[r2SCAN+rVV10] AcAgTlCl5 (C2/c, no. 15): average Bader volume of Tl = 31.4 Å³, average Bader volume of Ag = 22.9 Å³, average Bader volume of Ac = 24.6 Å³, average Bader volume of Cl = 33.9 Å³
[r2SCAN+rVV10] KPbScCl6 (P-31c): average Bader volume of K = 21.6 Å³, average Bader volume of Pb = 24.6 Å³, average Bader volume of Sc = 9.6 Å³, average Bader volume of Cl = 34.7 Å³
[r2SCAN+rVV10] CdCuCsS2 (Cmme, no. 67): average Bader volume of Cs = 36.2 Å³, average Bader volume of Cu = 17.9 Å³, average Bader volume of Cd = 18.6 Å³, average Bader volume of S = 29.3 Å³
[r2SCAN+rVV10] KCsAsP2 (Fmmm, no. 69): average Bader volume of Cs = 37.9 Å³, average Bader volume of K = 22.3 Å³, average Bader volume of As = 36.1 Å³, average Bader volume of P = 29.9 Å³
[r2SCAN] CuMgLa (C2/m, no. 12): average Bader volume of La = 28.0 Å³, average Bader volume of Mg = 18.4 Å³, average Bader volume of Cu = 27.4 Å³
[r2SCAN] CaLa2Zn (P4/mmm): average Bader volume of Ca = 22.9 Å³, average Bader volume of La = 40.3 Å³, average Bader volume of Zn = 32.3 Å³
[r2SCAN] ZrY2Si2 (P4/mbm, no. 127): average Bader volume of Y = 16.6 Å³, average Bader volume of Zr = 23.6 Å³, average Bader volume of Si = 27.5 Å³
[r2SCAN] Mn3WV4 (P4/mmm, no. 123): average Bader volume of V = 11.3 Å³, average Bader volume of W = 18.9 Å³, average Bader volume of Mn = 14.9 Å³
[r2SCAN] Zn2LiRb3F9 (P-3m1, no. 164): average Bader volume of Rb = 21.3 Å³, average Bader volume of Li = 3.3 Å³, average Bader volume of Zn = 8.0 Å³, average Bader volume of F = 13.5 Å³
[r2SCAN] In3Zr12Hf (P4/mmm, no. 123): average Bader volume of Hf = 24.7 Å³, average Bader volume of Zr = 20.8 Å³, average Bader volume of In = 29.0 Å³
[r2SCAN] AlCuIrNb (F-43m, no. 216): average Bader volume of Nb = 12.9 Å³, average Bader volume of Ir = 25.8 Å³, average Bader volume of Cu = 13.2 Å³, average Bader volume of Al = 6.6 Å³
[r2SCAN+rVV10] TlRb3Br4 (I4/mmm, no. 139): average Bader volume of Rb = 29.2 Å³, average Bader volume of Tl = 34.9 Å³, average Bader volume of Br = 46.3 Å³
[r2SCAN] Ga7Al3 (C2/m): average Bader volume of Ga = 18.3 Å³, average Bader volume of Al = 14.0 Å³
[r2SCAN+U] mullite-type Fe4Bi2O9: average Bader volume of Bi = 21.7 Å³, average Bader volume of Fe = 8.6 Å³, average Bader volume of O = 14.2 Å³
[r2SCAN] Ga17Zn11Ag (Cm, no. 8): average Bader volume of Ag = 18.8 Å³, average Bader volume of Zn = 15.3 Å³, average Bader volume of Ga = 17.6 Å³
[r2SCAN] PdLa2Ge3 (Fmmm, no. 69): average Bader volume of La = 22.9 Å³, average Bader volume of Pd = 23.6 Å³, average Bader volume of Ge = 23.4 Å³